DFT results

gas-phase reaction InH2(NH2) → InH(NH2) + H
functional: PBE0-D3(BJ)
In-H distance to the leaving ligand in the reactant: 1.713 Å
total Wiberg-Mayer bond order to the leaving ligand: 0.93
relaxed force constant of the bond that breaks: 196 N/m
Bader charge on the leaving ligand in the reactant: -0.35 e
electronic dissociation energy to unrelaxed fragments: 306 kJ/mol